We ran r²SCAN on AuTaO4 (space group C2/c) and found that its energy of formation is -1.66 eV/atom. We ran r²SCAN on NiMnTi2N4 (space group Pc) and found that its energy of formation is -1.04 eV/atom. We ran r²SCAN on TiNi2Si2Bi (space group P4mm) and found that its energy of formation is -0.41 eV/atom. When W3O5 (space group Pnnm) is calculated with HSE, the energy of formation is -1.73 eV/atom. We ran r2SCAN+rVV10 on MgSn3As2Br2 (space group R3m) and found that its energy of formation is -0.54 eV/atom. We ran HSE on BaMnFe4O8 (space group P-31m) and found that its energy of formation is -1.98 eV/atom. When ZnGa2SiN4 (space group Pna21) is calculated with r²SCAN, the energy of formation is -0.79 eV/atom. We ran r2SCAN+rVV10 on LaTa2NbN6 (space group P-1) and found that its energy of formation is -1.44 eV/atom. When Sc2ZrTaN5 (space group Cmcm) is calculated with r²SCAN, the energy of formation is -1.78 eV/atom. When PtMoS4 (space group P42/mcm) is calculated with r2SCAN+rVV10, the energy of formation is -0.43 eV/atom. When TbTiTaN4 (space group P21/c) is calculated with r²SCAN, the energy of formation is -1.64 eV/atom. We ran r²SCAN on Ca2Ga(CN2)2N (space group P21) and found that its energy of formation is -0.85 eV/atom. When BaInNb2N5 (space group P212121) is calculated with r²SCAN, the energy of formation is -0.91 eV/atom. When Ca2RhSi (space group Pmc21) is calculated with r²SCAN, the energy of formation is -0.69 eV/atom. We ran r2SCANh on Fr2Nd2MgCdPo6 (space group Amm2) and found that its energy of formation is -1.25 eV/atom. We ran r²SCAN on MgMn2Pd3 (space group P2/m) and found that its energy of formation is -0.58 eV/atom. We ran r2SCAN+rVV10 on K4Re2OCl10 (space group I4/mmm) and found that its energy of formation is -1.70 eV/atom. When YHf3N3 (space group R-3m) is calculated with r²SCAN, the energy of formation is -1.70 eV/atom. When TaRh3Ge3 (space group P1) is calculated with r²SCAN, the energy of formation is -0.51 eV/atom. We ran r²SCAN on SrSn2Se5 (space group C2/m) and found that its energy of formation is -0.88 eV/atom. When Mg5SiP2 (space group Pmmn) is calculated with r2SCAN+rVV10, the energy of formation is -0.55 eV/atom. When V2AlAs3 (space group P21) is calculated with r2SCAN+rVV10, the energy of formation is -0.56 eV/atom. We ran r²SCAN on Ca2InGaON2 (space group Pnma) and found that its energy of formation is -1.29 eV/atom. When Na21CaZr12O35(NO2) (space group Cm) is calculated with HSE, the energy of formation is -2.61 eV/atom.